| compound | symmetry | theory | result |
|---|---|---|---|
| tetragonal SrAgAu2Ga | I-4m2, tetragonal | r²SCAN | Fermi-level DOS projected onto Sr 4d orbitals (per eV per Sr atom) 0.30; Fermi-level DOS projected onto Ag 4d orbitals (per eV per Ag atom) 0.042; Fermi-level DOS projected onto Au 5d orbitals (per eV per Au atom) 0.073; Fermi-level DOS projected onto Ga 4s orbitals (per eV per Ga atom) 0.080; Fermi-level DOS projected onto Ga 4p orbitals (per eV per Ga atom) 0.60 |
| tetragonal HfZr3Zn2 | P4/mmm, tetragonal | r²SCAN | absorptive part of the interband relative permittivity at 0.5 eV 56; absorptive part of the interband relative permittivity at 0.75 eV 42; absorptive part of the interband relative permittivity at 1 eV 39; absorptive part of the interband relative permittivity at 1.25 eV 37; absorptive part of the interband relative permittivity at 1.5 eV 30; absorptive part of the interband relative permittivity at 2 eV 20 |
| hexagonal Ca3ZnAl3Si2 | P-62m, hexagonal | r²SCAN | DOS(EF) 0.32 per eV per atom |
| La2CuSnSe5 | Cmc21 | r²SCAN+rVV10 | minimum Cu–Se interatomic distance 2.38 angstrom; minimum Sn–Se interatomic distance 2.73 angstrom; minimum La–Se interatomic distance 3.00 angstrom |
| tetragonal Tl2CuCdBr6 | I4/m, tetragonal | r²SCAN+rVV10 shifted to the HSE06 gap | refractive index for 589 nm light polarised normal to the c axis 2.27; real part of the refractive index for E ∥ c at 589 nm 2.33 |
| Sr5InS6 | C2/m | r²SCAN+rVV10 | hole effective mass mh* at 5° from [100] 7.2 m₀; m*h,b 9.9 m₀; mh* (5° from c*) 11 m₀ |
| hexagonal BaGa2O4 | P63, hexagonal | r²SCAN | avg. Bader vol. (Ba) 25.3 Å^3; avg. Bader vol. (Ga) 9.1 Å^3; avg. Bader vol. (O) 16.5 Å^3 |
| Y2NbC2 | C2/c | r²SCAN | unscreened Drude ħω_p 2.44 eV; minimum unscreened plasma energy over polarizations 2.20 eV; lowest plasmon energy 15.30 eV; percentage of solar radiation absorbed by an opaque slab 56 %; T_lum (film thickness 10 nm) 46 %; spectral width of the hyperbolic regime 0.00 eV |